O-site N dopant in low-density a-InGaZnO4 (5.53 g/cc), at an O site originally bonded to Ga at 1.86 Å, Zn at 1.96 Å, In at 2.11 Å
functional: DD-PBE0
remark: a learned potential made the glass; not checked against measurements, and a related check on crystals missed; one site in one model
E_CBM - E(+1/-1): 1.34 eV
E(+1/-1) - E_VBM: 2.44 eV

monoclinic hafnia, substitutional Tc impurity at the Hf site, total magnetic moment 1 μB for q = +2 and 2 μB for q = +1
functional: HISS
remark: such values missed their lab check
E_rel (q = +2, from the q = +1 geometry): 1.01 eV
HR factor, q = +2, starting at the q = +1 geometry: 24
effective harmonic phonon energy of the q = +2 potential energy curve in the +2/+1 configuration coordinate diagram: 35 meV
E_rel (q = +1, from the q = +2 geometry): 1.10 eV
HR factor, q = +1, starting at the q = +2 geometry: 27
effective harmonic phonon energy of the q = +1 potential energy curve in the +2/+1 configuration coordinate diagram: 35 meV

Ta_3 cluster on the clean α-Al2O3(0001) surface, lowest form found, unreacted with the surface
functional: r²SCAN+rVV10
remark: this method missed its lab check
energy gain per atom on clustering of isolated adatoms (positive if clustering is favorable): 1.58 eV
detachment energy of one atom to an isolated adatom: 2.95 eV
energy per atom relative to the bulk metal: 2.92 eV
per-atom atomisation energy of the adsorbed cluster into gas-phase atoms, leaving the clean slab: 5.38 eV

dried amorphous SiO2, with strained, exposed Si and 1.4 free OH per nm², reaction GeCl4 → GeCl3* + Cl*, 1.45 nm² cell, gas at 10 Pa
functional: transition-state theory on ωB97M-V//r²SCAN+rVV10
remark: r2SCAN+rVV10 missed its lab check on sticking probabilities; one patch of a glass that a learned potential made; the slab has a lower form; with estimated vibrations
log10 k_fwd (k_fwd in s⁻¹, adsorbed reactant) at 250 °C: 6.1

diamond cubic Si, Cl–As defect pair (Cl_i–As_Si), charge 0, atom: Si with 1 Cl at 2.06 Å and 3 Si at 2.32 to 2.33 Å, 2.1 Å from the defect
functional: PBEsol ΔSCF on r²SCAN geometries
remark: such values missed their lab check; one k-point can split like atoms by about 0.3 eV; the frozen core may make Si's shifts 10 to 20% too large
Si 2p core-level shift relative to the perfect crystal: 0.33 eV

bare Mo(110) facet, reaction Et* → CH2=CH2* + H* (ligand's decomposition on a metal; following C2H6 → Et* + H), 1.12 nm² cell
functional: rev-vdW-DF2//r²SCAN+rVV10
remark: not checked against measurements
reaction energy ΔE: -0.05 eV
reaction energy into the product at the optimal site identified: -0.57 eV

interstitial hydrogen in the subsurface region of stepped Ru(10-15), 1.0 H atoms/nm², most stable site up to 2.15 Å deep
functional: rev-vdW-DF2
ν_min(H) (lowest of 3 modes, fixed host): 764 cm-1
H vibrational frequency (second highest of three modes, frozen lattice): 817 cm-1
frequency ν of the stiffest of the three localized H modes with the host held fixed: 965 cm-1

amorphous multicomponent oxide with In, Ga and Zn cations in a mole ratio of 1:1:2, H atom (neighbours Zn at 2.20 Å (which has 4 O), In at 2.25 Å (5 O); nearest O at 1.83 and 2.63 Å; H at 0.787 Å) at an O vacancy holding two H (charge +1; as H2; the missing O was bonded to 2 In and 2 Zn; nearest metals In at 2.1 Å, Zn at 2.3 Å, In at 2.6 Å, Zn at 3.0 Å and Ga at 3.4 Å)
functional: LAK on r²SCAN geometries
remark: a learned potential made the glass; it may ionize in a larger cell; this form is never the stable one in HSE06
local s spin magnetization inside the PAW sphere: 0.037 electrons

4H-SiC, vacancy–O defect pair (VSi–OC), 4H polytype, charge +1, spin 3/2, on the hexagonal site of C and the quasi-cubic site of Si, about Cs symmetry, nucleus: C with 4 Si at 1.86 to 1.95 Å, 3.12 Å from the atom with the most spin
functional: r²SCAN on HSE06 geometries
remark: a state with opposed spins is lower; not HSE06's ground state; in a test radical the isotropic part was over 25% off the all-electron value
¹³C isotropic hyperfine parameter a_iso: 12.2 MHz
¹³C anisotropic hyperfine parameter b (A∥ = a + 2b): -0.96 MHz

Si3Ge (P-4m2) with B on 3.12% of the Ge sites (3.8×10²⁰ cm⁻³), ordered alloy, periodic array of neutral dopants, at the undoped r2SCAN lattice, no spin-orbit coupling
functional: TASK on r²SCAN geometries
remark: not checked against measurements
hole Fermi energy measured down from the top of the valence band: 0.207 eV
depth of EF below the CB edge: 0.966 eV